Q: What does WC give for Hf2SnSb3 (space group P-4m2)?
A: The calculated bandgap is 0.00 eV.

Q: What does MACE-MPA-0+D3(BJ) (machine-learned potential) give for ZnIn<sub>2</sub>SiP<sub>4</sub> (space group I-42m)?
A: The minimum optical phonon frequency ω<sub>min</sub> at the Γ point (imaginary modes negative) is 73.26 1/cm.